Si0.5Ge0.5(100)-(2×1) with H-capped dimers (one H per dimer atom) and adsorbed TiI4, intact molecule, surface coverage 0.82 nm^-2 by r2SCAN+rVV10 (remark: one random arrangement of the alloy) -> E_def(surface) 0.01 eV, adsorbate contribution to the deformation energy 0.00 eV, E_int between the deformed adsorbate and surface -0.50 eV, ΔE_c,nl on adsorption (nonlocal dispersion term) -0.39 eV, ΔZPE of adsorption 0.01 eV, harmonic wavenumber of the highest-frequency adsorbate mode 329 cm^-1
interstitial O2 molecule in 3:2:1 amorphous In-Ga-Zn oxide (ratio In:Ga:Zn), at the edge of a void, where it stays an S = 1 O2 molecule at net charge 0, neither O attached to a metal atom by r2SCAN meta-GGA (remark: a learned potential made the glass; not checked against measurements, and a related check on crystals missed; one site in one model; includes a lasting rearrangement of the glass) -> (0/-2) thermodynamic transition level below the conduction band edge -0.02 eV, (-1/-2) thermodynamic transition level below the conduction band edge 0.25 eV
CHCHCCCHCHC(ads) on Ir(211) by rev-vdW-DF2 -> shortest C-Ir distance (adsorbate C, surface Ir) 1.91 Å, r_max(C–C), adsorbate-internal bonds 1.48 Å
bare MgO(100), N atom (bonded to 2 C and Zr) of intact adsorbed Zr(NEtMe)4, coverage 0.71 per nm² by PBEsol ΔSCF on r2SCAN+rVV10 geometries (remark: not checked against measurements) -> shift in nitrogen 1s binding energy from that of nitrogen bonded to 2 C and Zr in gaseous tetrakis(ethylmethylamino)zirconium -0.90 eV
BN(CH3)2(a) → N(CH3)2(a) + B(a) on the Mo(321) facet by harmonic transition-state theory on rev-vdW-DF2 (remark: this method missed its lab check on barriers) -> 200 °C forward rate constant, log10(k/s⁻¹) 1.2, 300 °C forward rate constant, log10(k/s⁻¹) 3.4, 400 °C forward rate constant, log10(k/s⁻¹) 5.0, log10 of the backward rate constant in site⁻¹ s⁻¹ at 300 °C and unit coverages 3.6
ZnInGaO4 (indium gallium zinc oxide) (space group R3m), Rh-on-In substitution by HSE06 hybrid DFT -> 0–0 transition energy for electron capture starting from charge state +1 1.89 eV, reorganisation energy λ for electron capture by a centre of charge +1 0.73 eV, mean phonon energy of the q → q − 1 electron-capture transition with q = +1 67 meV, Huang–Rhys factor (lower bound) for electron capture in the +1 charge state 11.0, classical NMP barrier (e⁻ capture, initial charge state +1) 0.46 eV, emission maximum assuming radiative electron capture by a center of charge +1 1.16 eV
MoSi2 (molybdenum disilicide) (space group I4/mmm), antisite disorder, long-range atomic order 0.90, ordered limit 1, random limit 0 by GGA-PBEsol (remark: run without spin, though such a defect may be magnetic) -> Fermi-level DOS per atom 0.24 states/(eV atom), energy per atom relative to the perfect crystal 0.156 eV per atom
Ge–O bond cleavage in Ge(OH)2F-OGe(OH)3 (a cluster model of GeO2) by HF in aqueous solution, 3 extra explicit H2O, [etchant] = 1 M, associative pathway by r2SCAN-D4/SMD//B3LYP-D4 (remark: this method missed its lab check) -> Gibbs free energy barrier at 25 °C (largest rise from the reactants or any preceding minimum) 22.1 kJ/mol, lg(k/s⁻¹) per bond from Eyring theory at 25 °C and c(etchant) = 1 mol/L 8.9
α-aluminum oxide, Ir-on-Al substitution, net magnetization 2 μB (q = +2), 1 μB (q = +1) by DD-r2SCAN (remark: such values missed their lab check) -> emission FWHM at 0 K for electron capture in charge state +2 0.73 eV, emission FWHM at 0 K for hole capture in charge state +1 0.68 eV
amorphous Si3N4 with 4.3 × 10¹⁴ F/cm² and 4.3 × 10¹⁴ NH/cm², etch step (*N)SiF3 + HCl(g) → *NH + SiClF3(g) (HCl breaking the last Si-N back bond; once the site has reacted with 2 HF), scission of the 1.68 Å bond at the Si with starting bonds Si-F 1.57, 1.57, 1.58 Å and Si-N 1.68 Å, in-plane cell area 1.16 nm² by r2SCAN+rVV10 (remark: one patch of a glass that a learned potential made; one site of one small amorphous model; the reference surface relaxed to a lower form; the surface is metastable, as it has a lower form) -> HOMO level of the slab before the etch step (E_vac = 0) -6.39 eV, slab conduction band minimum (CBM) including surface states, relative to vacuum, before reaction -2.17 eV
gas-phase reaction C6H5NH2 + SiCl(OSiH3)3 → HCl + Si(OSiH3)3(NHC6H5), second reactant: a molecular model of a chloride; surface modeled: silica by ωB97X-D3(BJ) -> reaction entropy ΔS_r (298 K, 1 bar) -55.3 J/(mol K), change in zero-point energy on reaction -9.7 kJ/mol
Ga-doped SiGe (F-43m, 3.7×10²⁰ cm⁻³, 1.56% of Si sites substituted), ordered alloy, neutral dopants in a periodic supercell, undoped r2SCAN lattice parameters, without SOC by r2SCAN meta-GGA (remark: not checked against measurements) -> band velocity at E_F normalised to the undoped value after correction for band folding by the dopant array 0.98, spectral weight retained by the unfolded band at E_F 94 %, Ga character of the band at the Fermi surface 2.8 %, band weight on replaced host atom (undoped, at FS) 0.6 %
clean Si(111)-2×2 with adatoms, band of the rock of CH3 bonded to Si (mixed with the wag of SiH2 bonded to C and Si; 2 modes per cell) at the reacting site after the step SiH3CH3(g) → SiH2CH3* + H* (at an adatom and the nearest rest atom (bare Si and bare Si)), cell covering 1.5 square nanometres by r2SCAN+rVV10 (remark: the product may have lower forms) -> ν̃_harm of the band's lowest-wavenumber component 866 cm^-1, harmonic vibrational frequency of the band's highest mode 884 cm^-1, harmonic vibrational wavenumber for light polarised along the surface normal 866 cm^-1, harmonic wavenumber for an electric field parallel to the surface 884 cm^-1
Ge substituting for In in free-standing monolayer InSe by r2SCAN+rVV10 with spin–orbit coupling (remark: such values missed their lab check) -> (+1/0) thermodynamic transition level above the valence band edge 1.42 eV, donor ionization energy (+1/0) 0.63 eV, ε(+1/0) − E_vac -4.82 eV, acceptor ionization energy (0/-1) 1.91 eV, (0/-1) thermodynamic transition level below the conduction band edge 0.14 eV, ε(0/-1) − E_vac -4.33 eV
Si(OH)3-NH2 + H3O⁺ acid hydrolysis reaction in water (Si–N cleavage, silicon nitride cluster model), 4 extra explicit H2O, [etchant] = 1 M, associative pathway by ωB97M-V/SMD//B3LYP-D4 (remark: this method missed its lab check) -> ΔE_el(separated reactants → reactant complex) -80.1 kJ/mol, electronic energy of the Si–O bond-forming first transition state with respect to the separated reactants -76.4 kJ/mol, electronic energy of adduct IM1 with respect to the separated reactants -96.1 kJ/mol, relative electronic energy of TS2 (H transfer, separated reactants as zero) -78.5 kJ/mol, electronic energy change on forming the second intermediate (an adduct) from the isolated reactants -88.0 kJ/mol, electronic energy change from the separated reactants to transition state 3 (Si-N bond dissociation) -62.9 kJ/mol
H interstitial in amorphous Ga-Zn-O (Ga:Zn = 1:1), charge state q = -1, hydroxyl with r(O–Zn) = 1.92, 1.96, 2.38 Å and r(H···O) = 1.74 Å to the next O by r2SCAN meta-GGA (remark: a learned potential made the glass; this method's wavenumbers just missed their lab check) -> ω(O-H), harmonic stretch 3437 cm^-1, interatomic distance of the O–H bond 0.977 Å, H Bader charge 0.61 e
gas-phase dissociative electron attachment e⁻ + SnEtCl → SnCl + C2H5⁻ by B2GP-PLYP-D3(BJ)//ωB97X-D3(BJ) (remark: not checked against measurements) -> reaction threshold energy from thermochemistry at 0 K 2.49 eV
gas-phase ion-pair dissociation e⁻ + SiH3OO → SiH3O⁺ (rearranged) + O⁻ + e⁻, parent molecule: silylperoxyl radical by ωB97M-V//ωB97X-D3(BJ) (remark: not checked against measurements) -> reaction threshold energy from thermochemistry at 0 K 7.36 eV
gas-phase dissociation Hf(NEtMe)4 → Hf(NEtMe)3 + NEtMe by r2SCAN-D4//ωB97X-D3(BJ) (remark: not checked against measurements) -> bond dissociation energy at 0 K 3.82 eV
ZrNi2Al5 (space group I4/mmm), (111) top surface, current in that plane and perpendicular to [1-10], single crystal with fully diffuse surfaces by r2SCAN + a Boltzmann size-effect model (remark: not checked against measurements; its bulk resistivity comes from a calculation that missed its lab check) -> film resistivity ρ at t = 5 nm, T = 295 K 69.0 micro-ohm cm, film resistivity ρ at t = 10 nm, T = 295 K 48.3 micro-ohm cm, film resistivity ρ at t = 20 nm, T = 295 K 36.9 micro-ohm cm
Ga-Zn-O in the amorphous phase (Ga:Zn at. ratio 1:2), O atom (bonded to 1 Ga and 2 Zn; 3.15 Å from the defect) at an O vacancy holding one H (charge -1; as H on metal; the missing O was bonded to 1 Ga and 3 Zn; nearest metals Zn at 1.5 Å, Zn at 1.6 Å, Zn at 1.8 Å, Zn at 2.0 Å and Zn at 3.3 Å) by r2SCAN meta-GGA (remark: not checked against measurements; a learned potential made the glass; metals trap two of the electrons, and in HSE06 such forms are almost never as stable as charge +1; without the cell's charged background, about 0.2 eV higher per unit of positive charge; with the core hole its sign may differ) -> initial-state O 1s core-level shift (CLS) from the mean O binding energy in the defect-free film -0.35 eV, ΔE_B(O 1s, initial state) with respect to the same site in the defect-free cell 0.03 eV
fcc Cu(111) / Mo-terminated A15 Mo3Si(001) junction, layers listed bottom to top, 17:4 commensurate supercell, up to 1.9% strain, close-packed directions misaligned by 7° between successive crystals by GGA-PBEsol (remark: the same calculation in r2SCAN missed its lab check; an idealized interface; a lower structure may exist) -> work of adhesion between lower copper and upper Mo3Si 3.83 J/m²
Li2AuGa (space group F-43m), (110) top surface, current along [1-10], single crystal with fully diffuse surfaces by r2SCAN + a Boltzmann size-effect model (remark: not checked against measurements; its bulk resistivity comes from a calculation that missed its lab check) -> film resistivity ρ at t = 5 nm, T = 295 K 15.2 micro-ohm cm, film resistivity ρ at t = 10 nm, T = 295 K 12.0 micro-ohm cm, film resistivity ρ at t = 20 nm, T = 295 K 10.2 micro-ohm cm
adsorbed CH3C(CH)CH on Al/Sc-terminated Al3Sc(111) by r2SCAN+rVV10//rev-vdW-DF2 (remark: the same calculation in rev-vdW-DF2 missed its lab check) -> formation energy (reference species: CH4(g), H2(g)) 3.49 eV
LaF3(0001), reaction La* + 3 F* + 2 N2H4(g) → La vacancy + LaF3(N2H4)2(g) at a top La atom (originally bonded to 9 F), simulation cell with a 1.33 nm² cross-section parallel to the surface by RPBE//r2SCAN+rVV10 (remark: not checked against measurements) -> overall reaction energy per atom removed 1.77 eV
gas-phase ligand exchange Ru(Me-amd)2(CO)2 + Al(CH3)3 → Ru(Me-amd)(CH3)(CO)2 + Al(Me-amd)(CH3)2, Me-amd: N,N'-dimethylacetamidinate by PBE0-D3(BJ)//ωB97X-D3(BJ) (remark: not checked against measurements) -> singlet TS enthalpy at 298 K with respect to the isolated reactants (step 2 of 2) -76.5 kJ/mol
the gas-phase dissociative ionization e⁻ + IrF(CO)2 → IrF(CO)⁺ + CO + 2 e⁻ by r2SCAN-D4//ωB97X-D3(BJ) (remark: not checked against measurements; includes a large, rough spin-orbit shift) -> reaction threshold energy from thermochemistry at 0 K 12.61 eV
stack of α-In2Se3-type Ga2Se3 (fourfold side down), α-In2Se3-type Ga2Se3 (fourfold side down) and α-In2Se3-type Ga2Se3 (fourfold side up) (bottom to top) in AbBcA BcCaB CbAaC stacking, bottom-up stacking notation, uppercase anions by HSE06 on r2SCAN+rVV10 geometries (remark: not checked against measurements) -> theoretical energy band gap 0.6 eV
gaseous TeH(iPr)⁺, doublet, cation of: hydrido(isopropyl)tellurium by ωB97X-D3(BJ) -> distance from central Te to ligand H 1.655 Å, distance from central Te to ligand C 2.145 Å, angle C-Te-H 93 degrees
ZnO (P63mc) at a doping level of 1.2×10²¹ cm⁻³ (2.78% substitution of Zn by Nb), periodic array of neutral dopants, at the undoped r2SCAN lattice, site symmetry m, no spin-orbit coupling by TASK on r2SCAN geometries (remark: not checked against measurements; another form is close in energy, and other methods may prefer it) -> doping-induced valence band edge shift (aligned at the host cores) -0.027 eV, spectral weight retained by the valence band edge 87 %, niobium character of the valence band edge 0.1 %, valence band edge spin splitting (minority minus majority) 0.004 eV, change in CBM energy due to doping, with the host atom cores as reference -0.040 eV, spectral weight retained by the conduction band edge 97 %
magnesium-substituted bulk Al0.75Sc0.25N in the graphite-like hexagonal phase (sheets held planar, 18.8% of cations substituted, compensated by removing 6.25% of the nitrogen), zero stress, one Al27Sc12Mg9N45 special quasirandom structure (SQS) by r2SCAN+rVV10 (remark: not checked against measurements) -> energy above the wurtzite phase -11.5 meV per formula unit
reaction Cu(acac)2* → Cu(acac)* + acac* on Al-terminated θ-CuAl2(001), acac: acetylacetonate by harmonic transition-state theory on rev-vdW-DF2 (remark: this method missed its lab check on barriers; a bond is so stretched that an adsorbate may be little more than its pieces; the saddle has no imaginary mode on a rigid slab; the surface itself rearranges; it probably has a faster way to split) -> 200 °C forward rate constant, log10(k/s⁻¹) 9.9, 300 °C forward rate constant, log10(k/s⁻¹) 10.3, 400 °C forward rate constant, log10(k/s⁻¹) 10.6